LuY2BeB5 (Amm2), compare: mixture | GGA-PBEsol | V_PBEsol: 12.13 Å3/atom | PBEsol formation energy: -0.517 eV/atom